When La4Bi2SeS (#74) is calculated with r²SCAN+rVV10, the interband ε2 (0.5 eV) is 26, the interband ε2 (0.75 eV) is 7.8, the interband ε2 (1 eV) is 4.3, the interband ε2 (1.25 eV) is 6.2, the interband ε2 (1.5 eV) is 6.7 and the interband ε2 (2 eV) is 5.7.
When Lu2CuB4O10 (#14) is calculated with r2SCAN meta-GGA, the elastic constant (C11) is 358 GPa, the elastic constant (C12) is 117 GPa, the elastic constant (C13) is 118 GPa, the elastic constant (C22) is 349 GPa, the elastic constant (C23) is 132 GPa and the elastic constant (C33) is 445 GPa.